First-principles data

We ran r2SCAN+U on the (010) surface plane of hübnerite (manganese tungsten oxide) and found that its adsorption energy of H2O on a metal or metalloid ion is -0.82 eV, its adsorption energy of CO on a metal or metalloid ion is -0.35 eV and its adsorption energy of CO on a metal or metalloid ion less that of H2O is 0.47 eV.
We ran r2SCAN+U on the (023) surface plane of alpha-trititanium pentaoxide and found that its adsorption energy of H2O on a metal or metalloid ion is -0.95 eV, its adsorption energy of NH3 on a metal or metalloid ion is -1.12 eV and its adsorption energy of H2O on a metal or metalloid ion less that of NH3 is 0.17 eV.
When the (0001) surface plane of alpha-dirhodium trioxide is calculated with r²SCAN, the adsorption energy of H2O on a metal or metalloid ion is -0.93 eV, the adsorption energy of NH3 on a metal or metalloid ion is -1.25 eV and the adsorption energy of H2O on a metal or metalloid ion less that of NH3 is 0.31 eV.
When the (10-11) surface plane of Rb2PtBr6O18 (space group R-3) is calculated with r²SCAN, the adsorption energy of H2O on a metal or metalloid ion is -0.56 eV, the adsorption energy of CO on a metal or metalloid ion is -0.16 eV and the adsorption energy of CO on a metal or metalloid ion less that of H2O is 0.40 eV.
When the (0001) surface plane of La5Si3O13 (space group P63/m) is calculated with r²SCAN (remark: with the H2O split), the adsorption energy of H2O on a metal or metalloid ion is -0.87 eV.
We ran r2SCAN+U with 0 eV on Fe on the (100) surface plane of Fe4Bi2O9 (space group Pbam) (on: cation, u: Fe 0) (remark: with the H2O split) and found that its adsorption energy of H2O on a metal or metalloid ion is -1.06 eV and its adsorption energy of H2O on a metal or metalloid ion less that of NH3 is -0.34 eV.
When the (01-12) surface of Ba3NiNb2O9 (space group P-3m1) is calculated with r²SCAN, the adsorption energy of H2O on a metal or metalloid ion is -0.97 eV, the adsorption energy of CO on a metal or metalloid ion is -0.27 eV and the adsorption energy of CO on a metal or metalloid ion less that of H2O is 0.70 eV.
When the (010) surface plane of M'-lutetium orthotantalate is calculated with r²SCAN, the adsorption energy of H2O on a metal or metalloid ion is -0.99 eV, the adsorption energy of NH3 on a metal or metalloid ion is -1.05 eV and the adsorption energy of H2O on a metal or metalloid ion less that of NH3 is 0.06 eV.
We ran r2SCAN+U on the (101) surface plane of CrNa2RbO4 (space group I-42m) and found that its adsorption energy of H2O on a metal or metalloid ion is -0.95 eV, its adsorption energy of NH3 on a metal or metalloid ion is -0.69 eV and its adsorption energy of H2O on a metal or metalloid ion less that of NH3 is -0.25 eV.
When the (01-12) surface plane of alpha-diiron trioxide is calculated with r2SCAN+U (remark: with the H2O split), the adsorption energy of H2O on a metal or metalloid ion is -1.10 eV and the adsorption energy of H2O on a metal or metalloid ion less that of NH3 is 0.12 eV.
We ran r2SCAN+U on the (111) surface plane of VMgO3 (space group Cmcm) and found that its adsorption energy of H2O on a metal or metalloid ion is -0.84 eV, its adsorption energy of NH3 on a metal or metalloid ion is -0.95 eV and its adsorption energy of H2O on a metal or metalloid ion less that of NH3 is 0.11 eV.
We ran r²SCAN on the (102) surface plane of VZn2BiO6 (space group P-1) and found that its adsorption energy of H2O on a metal or metalloid ion is -0.70 eV, its adsorption energy of CO on a metal or metalloid ion is -0.38 eV and its adsorption energy of CO on a metal or metalloid ion less that of H2O is 0.31 eV.
We ran r²SCAN on the (0001) surface plane of HfCaTeO6 (space group P312) (on: cation) and found that its adsorption energy of H2O on a metal or metalloid ion is -1.17 eV, its adsorption energy of NH3 on a metal or metalloid ion is -1.09 eV and its adsorption energy of H2O on a metal or metalloid ion less that of NH3 is -0.08 eV.
We ran r²SCAN on the (001) surface plane of TiZr2GeO8 (space group P2) (remark: with the H2O split) and found that its adsorption energy of H2O on a metal or metalloid ion is -1.67 eV and its adsorption energy of H2O on a metal or metalloid ion less that of NH3 is -0.08 eV.
When the (13-1) surface plane of Mn2Ag3LiO6 (space group C2/m) (on: cation, u: Mn 1.8) is calculated with r2SCAN+U with 1.8 eV on Mn, the adsorption energy of H2O on a metal or metalloid ion is -0.85 eV, the adsorption energy of NH3 on a metal or metalloid ion is -1.07 eV and the adsorption energy of H2O on a metal or metalloid ion less that of NH3 is 0.22 eV.
We ran r²SCAN on the (100) surface plane of B1 burnt lime (remark: with the H2O split) and found that its adsorption energy of H2O on a metal or metalloid ion is -0.98 eV and its adsorption energy of H2O on a metal or metalloid ion less that of NH3 is -0.50 eV.